Computed values

## M-gadolinium orthotantalate, Lu replacing Gd (Lu_Gd), sublattice concentration 1/4
HSE06 results
remark: doubtful: it includes the strain energy of another functional's geometry
substitution energy: -0.03 eV

## Zr2AgS4 [#141], Hf replacing Zr (Hf_Zr), sublattice concentration 1/8
mBEEF results
remark: doubtful: it includes the strain energy of another functional's geometry
substitution energy: 0.19 eV

## monoclinic zinc diphosphide, Cl replacing P (Cl_P) (site 3 of 4), sublattice concentration 1/16
LDA results
remark: doubtful: it includes the strain energy of another functional's geometry
substitution energy: 0.42 eV

## Rh10GeAs4 [#12], Ag replacing Rh (Ag_Rh) (site 4 of 5), sublattice concentration 1/30
MACE-MPA-0 (machine-learned potential) results
substitution energy: 1.33 eV